Computed values

SiO$_2$(101) (α-cristobalite, 4.9 single silanols/nm²), band of the O-H stretch of weakly hydrogen-bonded OH bonded to Si (the lower in wavenumber of 2 such; 4 modes per cell) at the reacting site after the step O-MoOCl3* + NH3 → O-MoOCl2(NH2)* + HCl (earlier: MoOCl4 binds at O-H and loses Cl as HCl), cell area 1.6 nm² / r²SCAN+rVV10 (remark: such values missed their lab check in r2SCAN+rVV10; the product may have lower forms; rough for a hydrogen-bonded group) / anharmonic wavenumber (Morse estimate): 3502 cm-1